Calculated properties

trigonal IrZr6Sb2 (P31m), neutral Sb-on-Zr antisite defect (SbZr) (14-fold site), 27-atom cell | HISS | density of states N(E) averaged over approximately EF ± 0.4 eV 0.493 states/eV per atom
monoclinic ordered Hf0.75Zr0.25S1.25Te0.75 (Pm), neutral S vacancy defect (VS) (site 2 of 5), 24-atom cell, from the pure elements | rVV10 | E_form 4.2 eV
MnGa2Se4 (I-4), Ag substituting for Mn, 1 in 5 | DFT (r2SCAN) | net spin magnetisation per cell 19 μ_B | largest local spin magnetic moment μ_spin 4.407 μ_B
OsRuRh8 (P2/m) | DFT (r2SCAN) | vt (polycrystal) 3.632 km s⁻¹ | Debye temperature from elastic constants 501.5 K
rhombohedral Zn4CuAu2 (R-3m), neutral Zn vacancy defect (VZn) (13-fold site), 28-atom cell | HISS | density of states N(E) averaged over approximately EF ± 0.4 eV 0.221 states/eV per atom
Bi3TeS2 (P-3m1), C substituting for S (6-fold site), 1 in 12 | r2SCAN+rVV10 | calculated energy gap between occupied and unoccupied states 0.000 eV
Y2BiO2 (I4/mmm) | hybrid DFT (HSE06) | density of states N(E) averaged over approximately EF ± 0.4 eV 0.109 states/eV per atom
Li3AgLu4Te8 (P-3m1) | PET-MAD-S 1.6 (machine-learned potential) | Debye temperature from elastic constants 201.6 K
rhombohedral Ni3Pd (R-3m) | PET-OMat-S (machine-learned potential) | volume 12 A^3/atom
rhombohedral ZnRh2Ba(11-20) (R-3m), 4.4 Å film | DFT-PBEsol | density of states N(E) averaged over approximately EF ± 0.2 eV 1.327 states/eV per atom
α-cristobalite SiO2, Zn substituting for Si (ZnSi), 1 in 8 | SCAN0 | calculated width of the largest electronic gap close to EF 3.863 eV | calculated energy gap between occupied and unoccupied states 1.468 eV | net spin magnetisation per cell 2 μ_B | largest local spin magnetic moment μ_spin 0.466 μ_B; vs lab value: undoped SiO2 (phase not stated): band gap = 9.0 eV (indirect)
zircon VLuO4, Al substituting for vanadium (Al_V), 1 in 6 | DFT (r2SCAN) | a-axis lattice constant 7.006 Å | lattice constant c 6.239 Å | mean dopant-site bond length (CN = 4) 1.742 Å | atomic volume change ΔΩ/Ω0 0.117 %
orthorhombic GaCuZr (Imm2), neutral Cu-on-Zr antisite defect (CuZr) (site 2 of 2), 24-atom cell | r2SCAN+SOC | density of states N(E) averaged over approximately EF ± 0.4 eV 0.560 states/eV per atom
cubic NiInSb (F-43m) | SG4 | density of states N(E) averaged over approximately EF ± 0.2 eV 0.374 states/eV per atom | mean Fermi velocity ⟨vF⟩ 7.402 10⁵ m/s
tetragonal USiSe (I4/mmm) | DFT (r2SCAN) | density of states N(E) averaged over approximately EF ± 0.4 eV 0.947 states/eV per atom | spin polarization ratio near the Fermi energy 69.94 % | largest local spin magnetic moment μ_spin 2.004 μ_B
monoclinic Cr2Si2O7 (C2/m), Ni substituting for Cr (NiCr), 1 in 6 | GAM (remark: not the ground state) | net spin magnetisation per cell 16 μ_B | largest local spin magnetic moment μ_spin 2.905 μ_B
Hf4SbAs2P (P-6m2), Bi substituting for Sb, 1 in 4 | PET-OMat-S (machine-learned potential) | substitution energy E_sub 0.9 eV
tetragonal KBC4N4 (I4_1/a), neutral C vacancy defect (VC), 40-atom cell | hybrid DFT (HSE06) | calculated width of the largest electronic gap close to EF 5.264 eV | calculated energy gap between occupied and unoccupied states 5.264 eV | net spin magnetisation per cell 2 μ_B | largest local spin magnetic moment μ_spin 1.171 μ_B
La2AsTe (R3m) | SCAN+rVV10 | density of states N(E) averaged over approximately EF ± 0.4 eV 0.501 states/eV per atom
monoclinic Sn4AgAuNi2(010) (C2/m), 10.2 Å film | DFT (r2SCAN) | calculated electronic band gap 0.0 eV
triclinic SnAu2SrSe3S (P1) | PET-MAD-S 1.6 (machine-learned potential) | polycrystalline shear modulus in the Voigt-Reuss-Hill approximation 8.28 GPa | isotropic Young's modulus in the Voigt–Reuss–Hill (VRH) scheme 22.33 GPa | highest Γ-point phonon frequency of the simulation cell 320.5 cm^-1 | Hill-averaged Poisson ratio 0.348 | polycrystalline longitudinal sound velocity 2.340 km s⁻¹ | vt (polycrystal) 1.129 km s⁻¹
monoclinic SnLa (P2_1/m) | DFT-PBEsol | Debye temperature from elastic constants 229.1 K
rhombohedral ordered Mg0.2Cd0.8Te (R3m), Se substituting for Te (SeTe) (site 5 of 5), 1 in 20 | DFT-PBEsol | substitution energy E_sub -0.4 eV
orthorhombic Al2V6C (Immm), neutral Al vacancy defect (Va_Al), 36-atom cell | SG4 | density of states N(E) averaged over approximately EF ± 0.4 eV 0.823 states/eV per atom
cubic GaCo2Fe (Fm-3m), Nb substituting for Fe (NbFe), 1 in 8 | DFT-PBEsol | substitution energy E_sub -0.1 eV
Ni2B (I4/mcm), Te substituting for B, 1 in 8 | r2SCAN+SOC (remark: doubtful: it includes the strain energy of another functional's geometry) | substitution energy E_sub 4.2 eV
monoclinic YHOSe(010) (P2_1/m), 9.9 Å film | DFT (r2SCAN) | conduction band minimum below the vacuum level 2.2 eV
M-NbYO4, Pd substituting for Nb (PdNb), 1 in 8 | DFT (r2SCAN) | substitution energy E_sub 11.2 eV
tetragonal Pd2Co (I4/mmm) | MACE-MPA-0 (machine-learned potential) | incompressibility 177 GPa
TaMo6 (R-3m), (0001) surface, 12.7 Å film | vdW-DF2 | calculated electronic band gap 0.0 eV
rhombohedral CuSrBaGe(11-20) (R3m), 10.8 Å film | DFT-PBEsol | workfunction 2.7 eV
rhombohedral MoCs3O3F3 (R3), Cl substituting for O (ClO), 1 in 9 | B3LYP | calculated energy gap between occupied and unoccupied states 2.965 eV | net spin magnetisation per cell 1 μ_B